Simulation summary

Calculations on a defect pair of a Si-on-C antisite defect and O at an interstitial site in 4H-silicon carbide (P6_3mc) (4H polytype, charge -1, spin 1/2, on the hexagonal site of C, about Cs symmetry, nucleus: C with 4 Si at 1.88 to 1.89 Å, 3.22 Å from the atom with the most spin) with r²SCAN on HSE06 geometries (remark: this charge is never the stable one) yield a ∫(ρ↑ − ρ↓) dV over the atom's Voronoi cell of 0.047 electrons.

With r²SCAN on HSE06 geometries, we obtain for a defect pair of substitutional Bi and substitutional Zn in diamond cubic silicon (charge 0, spin 1/2, about Cs symmetry, nucleus: Si with 4 Si at 2.36 Å, 3.75 Å from the atom with the most spin, mean of 2 alike) (remark: probably depends on the cell's size) a ∫(ρ↑ − ρ↓) dV over the atom's Voronoi cell of 0.026 electrons.

With DD-PBE0 on HSE06 geometries, we obtain for a defect pair of Lu incorporated on the Hf sublattice and Ti incorporated on the Hf sublattice in baddeleyite-type hafnium oxide (charge +1, spin 1, about C1 symmetry, nucleus: Ti with 7 O at 1.82 to 2.22 Å, part of the defect, 2.08 Å from the atom with the most spin) a ∫(ρ↑ − ρ↓) dV over the atom's Voronoi cell of -0.035 electrons.